Simulation summary

## SrAg2Te2 (space group P-3m1)
DFT (PBEsol) results
remark: doubtful: the cell is unstable against strain in DFT
elastic stiffness constant C11: 69.92 GPa
elastic stiffness constant C12: 39.49 GPa
elastic stiffness constant C13: 34.61 GPa
elastic stiffness constant C33: 68.33 GPa
elastic stiffness constant C44: -17.40 GPa

## Ti₃FeRh₂ (space group No. 123)
HSE06 hybrid DFT results
remark: doubtful: the cells may be in different spin or electronic states, so their differences needn't come from the stated change
elastic stiffness constant C11: 386.4 GPa
elastic stiffness constant C12: 85.78 GPa
elastic stiffness constant C13: 137.4 GPa
elastic stiffness constant C33: 351.2 GPa
elastic stiffness constant C44: -137.2 GPa

## Tl2NbIO6 (space group R3m)
SevenNet-l3i5 (machine-learned potential) results
elastic stiffness constant C11: 73.95 GPa
elastic stiffness constant C12: 32.43 GPa
elastic stiffness constant C13: 14.36 GPa
elastic stiffness constant C33: 70.94 GPa
elastic stiffness constant C44: 9.44 GPa
frequency of the highest optical mode at Γ in the computed cell: 838.1 1/cm

## PbHg₂ZnTe₄ (space group No. 115)
PET-OMat-S (machine-learned potential) results
elastic stiffness constant C11: 47.23 GPa
elastic stiffness constant C12: 16.72 GPa
elastic stiffness constant C13: 28.60 GPa
elastic stiffness constant C33: 46.94 GPa
elastic stiffness constant C44: -66.12 GPa

## AgBSe₂ (space group No. 122)
DFT (PBEsol) results
remark: doubtful: the cell is unstable against strain in DFT
elastic stiffness constant C11: 125.7 GPa
elastic stiffness constant C12: 75.13 GPa
elastic stiffness constant C13: 71.72 GPa
elastic stiffness constant C33: 90.26 GPa
elastic stiffness constant C44: -21.51 GPa

## LaTi₅Al₄ (space group No. 123)
PET-OMat-S (machine-learned potential) results
remark: doubtful: the cell is unstable against strain in DFT
elastic stiffness constant C11: 34.61 GPa
elastic stiffness constant C12: 116.8 GPa
elastic stiffness constant C13: 63.86 GPa
elastic stiffness constant C33: 106.0 GPa
elastic stiffness constant C44: 52.51 GPa

## Pt4Si (space group I4/m)
PET-MAD-S 1.6 (machine-learned potential) results
elastic stiffness constant C11: 257.0 GPa
elastic stiffness constant C12: 192.4 GPa
elastic stiffness constant C13: 116.8 GPa
elastic stiffness constant C33: 182.7 GPa
elastic stiffness constant C44: 27.76 GPa

## Mn₂AlSi (space group No. 123)
HSE06 hybrid DFT results
remark: doubtful: the run may have ended in a false, metastable or unconverged electronic or spin state
elastic stiffness constant C11: -512.5 GPa
elastic stiffness constant C12: -427.2 GPa
elastic stiffness constant C13: -475.8 GPa
elastic stiffness constant C33: -173.4 GPa

## Rb₂LaAgI₆ (space group No. 164)
PET-MAD-S 1.6 (machine-learned potential) results
remark: doubtful: the cell is unstable against strain in DFT
elastic stiffness constant C11: 25.64 GPa
elastic stiffness constant C12: 11.06 GPa
elastic stiffness constant C13: 8.49 GPa
elastic stiffness constant C33: 23.23 GPa
elastic stiffness constant C44: 0.24 GPa

## KSr₄ (space group No. 166)
PET-OMAD-S (machine-learned potential) results
elastic stiffness constant C11: 19.76 GPa
elastic stiffness constant C12: 6.71 GPa
elastic stiffness constant C13: 3.14 GPa
elastic stiffness constant C33: 22.58 GPa
elastic stiffness constant C44: 3.37 GPa

## Zr₃In₂Si (space group No. 123)
PET-OMat-S (machine-learned potential) results
elastic stiffness constant C11: 155.0 GPa
elastic stiffness constant C12: 60.81 GPa
elastic stiffness constant C13: 67.71 GPa
elastic stiffness constant C33: 162.4 GPa
elastic stiffness constant C44: 55.90 GPa

## Pt₂AgSn (space group No. 225)
PET-MAD-S 1.6 (machine-learned potential) results
remark: doubtful: the cell is unstable against strain in DFT
elastic stiffness constant C11: 95.85 GPa
elastic stiffness constant C12: 162.2 GPa
elastic stiffness constant C44: 47.84 GPa

## In₄Ga₃N₂As₅ (space group No. 160)
DFT (PBEsol) results
remark: doubtful: the cell is unstable against strain in DFT
elastic stiffness constant C11: 33.09 GPa
elastic stiffness constant C12: 105.4 GPa
elastic stiffness constant C13: 44.36 GPa
elastic stiffness constant C33: 144.7 GPa
elastic stiffness constant C44: 24.40 GPa

## scheelite LuNbO4 (space group I41/a)
MACE-MPA-0 (machine-learned potential) results
remark: doubtful: the cell is unstable against strain in DFT
elastic stiffness constant C11: 271.7 GPa
elastic stiffness constant C12: 123.7 GPa
elastic stiffness constant C13: 72.14 GPa
elastic stiffness constant C33: 209.1 GPa
elastic stiffness constant C44: 35.02 GPa

## Cu2CaCl4 (space group P-42m)
DFT (PBEsol) results
elastic stiffness constant C11: 27.83 GPa
elastic stiffness constant C12: 22.53 GPa
elastic stiffness constant C13: 18.80 GPa
elastic stiffness constant C33: 27.99 GPa
elastic stiffness constant C44: -4.94 GPa

## YZrInGa (space group No. 216)
MACE-MPA-0 (machine-learned potential) results
remark: doubtful: the cell is unstable against strain in DFT
elastic stiffness constant C11: 57.72 GPa
elastic stiffness constant C12: 74.51 GPa
elastic stiffness constant C44: 19.87 GPa